r2SCAN+rVV10 run on orthorhombic TlSO2Br in Pmmn finished: mean Bader basin volume V_Bader of Tl = 29.8 Å³, mean Bader basin volume V_Bader of S = 12.5 Å³, mean Bader basin volume V_Bader of Br = 33.0 Å³, mean Bader basin volume V_Bader of O = 18.2 Å³
r²SCAN run on tetragonal TaFe2B2 in I4/mmm finished: shortest B–B bond length = 1.74 Å, minimum iron–boron bond distance d_min = 2.18 Å, minimum tantalum–boron bond distance d_min = 2.49 Å
r²SCAN run on Sc3Ir4Sn in R-3m finished: scandium 3d density of states at the Fermi energy per eV per scandium atom = 0.14, iridium 5d density of states at the Fermi energy per eV per iridium atom = 0.50, tin 5s density of states at the Fermi energy per eV per tin atom = 0.047, tin 5p density of states at the Fermi energy per eV per tin atom = 0.21
r²SCAN run on tetragonal CaCu4Ag8 in I4/mmm finished: Fermi-level density of states = 0.29 per eV per atom
r2SCAN shifted to the HSE06 gap run on KCo5S8 in C2/m finished: refractive index in the long-wavelength limit = 3.72, high-frequency dielectric constant = 13.9, refractive index n (λ = 589 nm) = 4.50, zero-frequency electronic birefringence Δn(0) = 0.398, birefringence (λ = 589 nm) = 1.039, E_onset (direct absorption, α = 1/μm) = 1.61 eV
r²SCAN run on VCoPt3 in C2/c finished: minimum vanadium–platinum bond distance d_min = 2.64 Å, minimum cobalt–platinum bond distance d_min = 2.65 Å, shortest Pt–Pt bond length = 2.67 Å
r²SCAN run on tetragonal Sc2ZrNbO in P4/mmm finished: Fermi-level density of states = 0.63 per eV per atom
r2SCAN+rVV10 shifted to the HSE06 gap run on tetragonal Cs2PtI4 in I4/mmm finished: theoretical absorption onset energy minus bandgap = 0.91 eV, E_onset (direct absorption, α = 10/μm) = 3.61 eV, α_dir(589 nm) = 0.00 per μm, theoretical maximum power conversion efficiency of a 0.5 μm thick solar cell from direct absorption = 2.0 %
r²SCAN run on hexagonal ScAlSi in P-62m finished: scandium 3d occupation number per atom = 2.1, occupied Sc 3d band centre relative to EF = -2.08 eV, aluminum 3p occupation number per atom = 2.2, occupied Al 3p band centre relative to EF = -4.38 eV, silicon 3p occupation number per atom = 3.1, occupied Si 3p band centre relative to EF = -3.64 eV
r2SCAN+rVV10 run on monoclinic Cs2NaBAs2 in C2/m finished: average Bader charge of Cs = 0.74 e, average Bader charge of Na = 0.81 e, average Bader charge of B = -0.22 e, average Bader charge of As = -1.03 e
r²SCAN run on Pt5GaP in P4/mmm finished: volume = 15 Å³ per atom
HSE run on monoclinic Rb3BP2 in C2/c finished: theoretical energy gap = 2.4 eV